Computed values

## Li3Os3PdO8 in R-3m
r2SCAN results
remark: doubtful: two programs disagree under PBEsol
electronic density of states near the Fermi level (within about 0.4 eV): 0.330 states/eV per atom